First-principles data

| crystal | system | method | remark | dopant or impurity segregation energy, bulk Au substitutional site as zero (negative if trapped) [eV] |
|---|---|---|---|---|
| sulfur at the Σ5 (210)[001] symmetric tilt grain boundary in fcc gold | substituting on the most compressed Au site, one solute atom per 0.76 nm² | r2SCAN | this method missed its lab check | -0.36 |